When Hf1 Pt2 Sc3 (Pmc2_1) is calculated with r2SCAN meta-GGA, the imaginary part of the interband dielectric function at 0.5 eV is 50, the imaginary part of the interband dielectric function at 0.75 eV is 34, the imaginary part of the interband dielectric function at 1 eV is 22, the imaginary part of the interband dielectric function at 1.25 eV is 19, the imaginary part of the interband dielectric function at 1.5 eV is 20 and the imaginary part of the interband dielectric function at 2 eV is 19.

When C1 Mg1 Sc1 Y2 (P4/mmm) is calculated with r2SCAN meta-GGA, the imaginary part of the interband dielectric function at 0.5 eV is 22, the imaginary part of the interband dielectric function at 0.75 eV is 20, the imaginary part of the interband dielectric function at 1 eV is 17, the imaginary part of the interband dielectric function at 1.25 eV is 19, the imaginary part of the interband dielectric function at 1.5 eV is 14 and the imaginary part of the interband dielectric function at 2 eV is 15.

When Ga2 Mg1 Ni2 (P-3m1) is calculated with r2SCAN meta-GGA, the imaginary part of the interband dielectric function at 0.5 eV is 24, the imaginary part of the interband dielectric function at 0.75 eV is 25, the imaginary part of the interband dielectric function at 1 eV is 17, the imaginary part of the interband dielectric function at 1.25 eV is 13, the imaginary part of the interband dielectric function at 1.5 eV is 13 and the imaginary part of the interband dielectric function at 2 eV is 8.6.

When palladium monotelluride (PdTe) (Fm-3m) is calculated with r2SCAN meta-GGA, the imaginary part of the interband dielectric function at 3 eV is 6.7 and the imaginary part of the interband dielectric function at 5 eV is 5.5.

We ran r2SCAN meta-GGA on SrPd4Ge12 (Im-3) and found that its imaginary part of the interband dielectric function at 3 eV is 15 and its imaginary part of the interband dielectric function at 5 eV is 6.3.

When Ir1 Mg1 Pt1 Zr1 (I-4m2) is calculated with r2SCAN meta-GGA, the imaginary part of the interband dielectric function at 0.5 eV is 32, the imaginary part of the interband dielectric function at 0.75 eV is 36, the imaginary part of the interband dielectric function at 1 eV is 32, the imaginary part of the interband dielectric function at 1.25 eV is 28, the imaginary part of the interband dielectric function at 1.5 eV is 28 and the imaginary part of the interband dielectric function at 2 eV is 18.

We ran r2SCAN meta-GGA on Mg1 Pd4 Sn5 (C2/m) and found that its imaginary part of the interband dielectric function at 0.5 eV is 83, its imaginary part of the interband dielectric function at 0.75 eV is 54, its imaginary part of the interband dielectric function at 1 eV is 43, its imaginary part of the interband dielectric function at 1.25 eV is 34, its imaginary part of the interband dielectric function at 1.5 eV is 29 and its imaginary part of the interband dielectric function at 2 eV is 22.

When C2 Cu1 N1 Zr4 (R-3m) is calculated with r2SCAN meta-GGA, the imaginary part of the interband dielectric function at 0.5 eV is 50, the imaginary part of the interband dielectric function at 0.75 eV is 30, the imaginary part of the interband dielectric function at 1 eV is 14, the imaginary part of the interband dielectric function at 1.25 eV is 20, the imaginary part of the interband dielectric function at 1.5 eV is 18 and the imaginary part of the interband dielectric function at 2 eV is 17.

We ran r2SCAN meta-GGA on Ru1 Ta1 Zr2 (Imm2) and found that its imaginary part of the interband dielectric function at 0.5 eV is 68, its imaginary part of the interband dielectric function at 0.75 eV is 32, its imaginary part of the interband dielectric function at 1 eV is 34, its imaginary part of the interband dielectric function at 1.25 eV is 42, its imaginary part of the interband dielectric function at 1.5 eV is 36 and its imaginary part of the interband dielectric function at 2 eV is 30.

We ran r2SCAN meta-GGA on Ag1 Cl8 Na6 (Fm-3m) and found that its imaginary part of the interband dielectric function at 0.5 eV is 0.04, its imaginary part of the interband dielectric function at 0.75 eV is 0.00, its imaginary part of the interband dielectric function at 1 eV is 0.00, its imaginary part of the interband dielectric function at 1.25 eV is 0.24, its imaginary part of the interband dielectric function at 1.5 eV is 1.7 and its imaginary part of the interband dielectric function at 2 eV is 1.5.

We ran r2SCAN meta-GGA on Co2 Ni4 Zr1 (I4/mmm) and found that its imaginary part of the interband dielectric function at 3 eV is 17 and its imaginary part of the interband dielectric function at 5 eV is 7.1.

When B4 Sc1 Ti1 (P6/mmm) is calculated with r2SCAN meta-GGA, the imaginary part of the interband dielectric function at 0.5 eV is 23, the imaginary part of the interband dielectric function at 0.75 eV is 9.4, the imaginary part of the interband dielectric function at 1 eV is 5.3, the imaginary part of the interband dielectric function at 1.25 eV is 6.8, the imaginary part of the interband dielectric function at 1.5 eV is 11 and the imaginary part of the interband dielectric function at 2 eV is 15.

We ran r2SCAN meta-GGA on Ca1 Eu1 Pd4 Tl2 (P-6m2) and found that its imaginary part of the interband dielectric function at 3 eV is 7.2 and its imaginary part of the interband dielectric function at 5 eV is 4.9.

We ran r2SCAN meta-GGA on Ca6 Pd1 Pt5 (Cmmm) and found that its imaginary part of the interband dielectric function at 0.5 eV is 51, its imaginary part of the interband dielectric function at 0.75 eV is 41, its imaginary part of the interband dielectric function at 1 eV is 52, its imaginary part of the interband dielectric function at 1.25 eV is 54, its imaginary part of the interband dielectric function at 1.5 eV is 34 and its imaginary part of the interband dielectric function at 2 eV is 12.

When La1 Pd5 Sn2 (Immm) is calculated with r2SCAN meta-GGA, the imaginary part of the interband dielectric function at 3 eV is 14 and the imaginary part of the interband dielectric function at 5 eV is 7.9.

We ran r2SCAN meta-GGA on Al4 Cu1 (I4/m) and found that its imaginary part of the interband dielectric function at 0.5 eV is 144, its imaginary part of the interband dielectric function at 0.75 eV is 95, its imaginary part of the interband dielectric function at 1 eV is 40, its imaginary part of the interband dielectric function at 1.25 eV is 22, its imaginary part of the interband dielectric function at 1.5 eV is 18 and its imaginary part of the interband dielectric function at 2 eV is 24.

When Mg2Ir5SnSi2 (P4/mbm) is calculated with r2SCAN meta-GGA, the imaginary part of the interband dielectric function at 0.5 eV is 95, the imaginary part of the interband dielectric function at 0.75 eV is 34, the imaginary part of the interband dielectric function at 1 eV is 27, the imaginary part of the interband dielectric function at 1.25 eV is 25, the imaginary part of the interband dielectric function at 1.5 eV is 20 and the imaginary part of the interband dielectric function at 2 eV is 13.

We ran r2SCAN meta-GGA on Ge1 S1 Y1 (I4/mmm) and found that its imaginary part of the interband dielectric function at 0.5 eV is 4.0, its imaginary part of the interband dielectric function at 0.75 eV is 7.7, its imaginary part of the interband dielectric function at 1 eV is 3.6, its imaginary part of the interband dielectric function at 1.25 eV is 8.9, its imaginary part of the interband dielectric function at 1.5 eV is 15 and its imaginary part of the interband dielectric function at 2 eV is 3.8.

When Br1 Ca1 Eu1 P1 (R3m) is calculated with r2SCAN+rVV10, the imaginary part of the interband dielectric function at 3 eV is 4.4 and the imaginary part of the interband dielectric function at 5 eV is 4.5.

We ran r2SCAN meta-GGA on Li3 Sb2 Sm1 (P-3m1) and found that its imaginary part of the interband dielectric function at 0.5 eV is 0.11, its imaginary part of the interband dielectric function at 0.75 eV is 0.02, its imaginary part of the interband dielectric function at 1 eV is 0.82, its imaginary part of the interband dielectric function at 1.25 eV is 8.1, its imaginary part of the interband dielectric function at 1.5 eV is 10 and its imaginary part of the interband dielectric function at 2 eV is 14.

We ran r2SCAN meta-GGA on Cu1 Ge1 Se4 Zn2 (I-42m) and found that its imaginary part of the interband dielectric function at 3 eV is 5.1 and its imaginary part of the interband dielectric function at 5 eV is 7.3.

We ran r2SCAN+rVV10 on Au1 P2 Sr2 (C2/m) and found that its imaginary part of the interband dielectric function at 0.5 eV is 1.5, its imaginary part of the interband dielectric function at 0.75 eV is 3.1, its imaginary part of the interband dielectric function at 1 eV is 3.8, its imaginary part of the interband dielectric function at 1.25 eV is 4.8, its imaginary part of the interband dielectric function at 1.5 eV is 8.2 and its imaginary part of the interband dielectric function at 2 eV is 9.3.

We ran r2SCAN meta-GGA on B2 Ni3 Rh2 (C2/m) and found that its imaginary part of the interband dielectric function at 0.5 eV is 96, its imaginary part of the interband dielectric function at 0.75 eV is 75, its imaginary part of the interband dielectric function at 1 eV is 52, its imaginary part of the interband dielectric function at 1.25 eV is 37, its imaginary part of the interband dielectric function at 1.5 eV is 28 and its imaginary part of the interband dielectric function at 2 eV is 20.

We ran r2SCAN meta-GGA on Ta3Nb3Sb2 (Pmm2) and found that its imaginary part of the interband dielectric function at 0.5 eV is 84, its imaginary part of the interband dielectric function at 0.75 eV is 55, its imaginary part of the interband dielectric function at 1 eV is 40, its imaginary part of the interband dielectric function at 1.25 eV is 33, its imaginary part of the interband dielectric function at 1.5 eV is 35 and its imaginary part of the interband dielectric function at 2 eV is 25.